GGA-PBEsol run on orthorhombic AsNiP2Si2 [Imm2] finished: formation energy from the elements = -0.2 eV atom⁻¹
optB86b-vdW run on tetragonal Ca3Cl2Cu2O4 [I4/mmm] finished: volume per atom = 14 Å³ per atom
r²SCAN run on orthorhombic AlLa3S6 [Pnn2] finished: formation energy from the elements = -2.2 eV atom⁻¹
r²SCAN run on Ca2TaWN4 [P-6m2] finished: formation energy from the elements = -1.2 eV atom⁻¹
r²SCAN run on monoclinic AuNiSr4 [P2_1/c] finished: lowest of the three principal plasma energies = 1.96 eV, solar absorptance of a flat surface = 39 %, localized surface plasmon resonance quality factor −ε1/ε2 at 633 nm = 0.70, reflectivity at 633 nm = 59 %, visible light transmission (VLT) at 10 nm film thickness = 49 %, variation of reflectance R with polarisation at 633 nm = 8 points
GGA-PBEsol run on orthorhombic As4BaCu4Ra [Cmmm], wavelength: 633, thickness: 10 finished: CIELAB red–green component = 0.00, color coordinate b* = 3, C* = 3, solar absorptance of a flat surface = 49 %, visible light transmission (VLT) at 10 nm film thickness = 50 %, hyperbolic window width ΔE = 0.26 eV
r²SCAN run on tetragonal Co3Ti [I4/mmm] finished: r.m.s. velocity on the Fermi surface = 3.48 10⁵ m/s, difference in squared plasma frequency (majority spin minus minority spin) = 0.4 eV²
a calculation of effective masses (r2SCAN on HSE06+D3's structure, without spin-orbit coupling) run on rhombohedral BrInSe [R3m] finished: minimum eigenvalue of the hole effective-mass tensor = 0.83 m₀, highest hole effective mass in any crystal direction = 19.54 m₀, vertical energy spacing from the valence band edge to the next band below = 0.00 eV, closest approach in energy of the next band to the lowest conduction band in the vicinity of the CBM = 2.92 eV, closest approach in energy of the top valence band to the next lower band around the VBM = 0.00 eV
r2SCAN, averaged at 300 K run on tetragonal Bi2O9SrTa2 [I4/mmm] finished: direction-averaged hole mass = 3.85 m₀
r²SCAN run on GeF4 [I-43m] finished: Fröhlich electron–LO-phonon coupling constant α for the conduction band = 2.99, Eb of the large electron polaron = 152.6 meV, hole Fröhlich coupling constant α = 7.65, ⟨ħω_LO⟩ = 49 meV, clamped-ion dielectric constant ε∞ for polaron modeling = 1.85, static dielectric constant ε0 in the Fröhlich polaron model = 3.0
r²SCAN run on cubic LuPtSi [F-43m] finished: D_calc = 10.86 g/cm3, cohesive energy (E_coh) = 5.86 eV atom⁻¹, density of states at the Fermi energy = 0.866 per eV per atom
HSE run on orthorhombic AuHgRbSe2 [Pccm] finished: calculated bandgap energy = 2.2 eV